Computed values

CsRbLi4I6 (space group C2/m); PBEsol (remark: doubtful: it includes the strain energy of another functional's geometry); mixing energy relative to CsLi2I3 and RbLi2I3 in the Immm structure 1.150 meV/atom